formula; space group; case; method; remark; result; observed
PbSn4Se5; I4/mmm; -; HSE06; doubtful: the gap is so narrow that the bands may be crossed or inverted; theoretical bandgap energy 0.14 eV; -
WC-type MoN; P-6m2; -; rSCAN; doubtful: it includes the strain energy of another functional's geometry; total-energy difference E − E_P63mc 102.0 meV atom⁻¹; -
Zr3Cr2Ga6; Pmmn; -; PBE; -; "length of lattice vector a 5.363 Å; b lattice parameter 8.786 Å; unit-cell parameter c 7.775 Å"; -
FeCo6; Cmcm; -; SevenNet-l3i5 (machine-learned potential); -; mean atomic volume 11.5 Å3/atom; -
NiGeS2; P-3m1; on the lattice of NiPtS2; LAK; -; "near-Fermi-level density of states (DOS, window half-width ≈ 0.2 eV) 0.574 states/eV per atom; Fermi-surface average of vF 4.347 10⁵ m/s"; -
Sr2NbRuO6; I4/m; -; PBEsol; -; E_form -2.56 eV per atom; -
AgCuNiSn; Pmn2_1; -; rev-vdW-DF2; -; near-Fermi-level density of states (DOS, window half-width ≈ 0.2 eV) 0.425 states/eV per atom; -
2H-SiC; P63mc; -0.75% uniaxial strain along [11-20]; GW (G0W0 from PBEsol); -; theoretical bandgap energy 3.06 eV; unstrained SiC (2H, P63mc): band gap 3.3 eV
VNbC2; R-3m; -; PBE; doubtful: it includes the strain energy of another functional's geometry; E_form -0.51 eV per atom; -
HfMo2N3; P-6m2; -2.4% biaxial strain in the (0001) plane; r2SCAN; -; εzz (z normal to the (0001) plane) 1.368 %; -
C15 CaAl2; Fd-3m; +3% biaxial strain in the (001) plane; LDA; -; "near-Fermi-level density of states (DOS, window half-width ≈ 0.2 eV) 0.474 states/eV per atom; strain energy per atom 15.51 meV atom⁻¹; average in-plane stress (σxx + σyy)/2 (tensile > 0) 3.812 GPa"; -
Pt2SSeTe2; Pm; -2% biaxial strain in the (001) plane; optB88-vdW; -; theoretical bandgap energy 0.00 eV; -